Simulation summary

| compound | space group | system | theory | remark | result |
|---|---|---|---|---|---|
| Cu2GaBS4 | I-4 | interstitial H | r²SCAN with HSE06 band edges | - | zero-phonon energy for electron capture at a centre of charge +1 1.68 eV; lattice relaxation energy for electron capture by the +1 charge state 1.46 eV |
| Ba(OH)I(101) surface | Pnma | I-terminated, with H beneath, from the bulk band edges | r²SCAN+rVV10 | - | conduction band minimum below the vacuum level 1.46 eV |
| Sr3NiNb2O9 | P-3m1 | (0001) surface, ending in half a plane of Ni over SrO3, from the bulk band edges | r²SCAN+U | - | conduction band minimum below the vacuum level 1.54 eV |
| orthorhombic YF3 | - | Hf diffusing interstitially, +4 charge state | r²SCAN | The lowest form's or the saddle's largest moves, in the smaller cell and then in HSE06, add up to over 0.8 Å, so HSE06's value is less sure | Em along [0 1 0] 1.52 eV; upper bound on the 3D migration barrier 1.88 eV |